Calculated properties

According to r²SCAN+rVV10, HexSH adsorbed on bare Co(0001) (undissociated, 0.68 molecules/nm²) (remark: this method missed its lab check; at best metastable, as a reacted form is lower in r2SCAN+rVV10) has an energy of adsorption, negative when adsorption is favorable of -1.82 eV.
At the DD-r²SCAN level, the Ti_Hf defect in monoclinic hafnium(IV) oxide in No. 14 (total magnetization (μB): 1 for q = +1, 0 for q = 0) (remark: the carrier changes its orbital on the way; the host also self-traps holes; from an extrapolated curve; such barriers missed their lab check, and real ones can be far lower) shows a classical hole-capture energy barrier from the crossing of the configuration-coordinate curves, initial charge 0 of 0.05 eV and a hole capture barrier from Marcus theory (initial charge state 0) of 0.05 eV.
According to PBE0-D3(BJ) on r²SCAN+rVV10 geometries, one Ar atom in Si44N62H26 model of a-SiN:H with 20% hydrogen content (at the migration bottleneck of one model cell, inside a ring containing 7 Si and 7 N, centre 1.72 Å from the nearest atom of the guest-free glass, minimum guest–host distance 2.33 Å (Ar–H)) (remark: not checked against measurements; the glass is a bond-switching model; bonds of the glass change) has a permeation barrier (highest point on the lowest-barrier path through the glass, relative to the free gas) of 3.06 eV and an ETS − E_min for diffusion (TS: highest point of the easiest path through the glass, min: lowest-energy site) of 2.67 eV.
At the r²SCAN+rVV10 level, Zn-Hf co-doped wurtzite Al0.67Sc0.33N with 8.33% Zn and 8.33% Hf on the cation sites (zero pressure, one Al24Sc16Hf4Zn4N48 SQS, single-domain state) shows a clamped-ion elastic stiffness constant c33 of 342 GPa.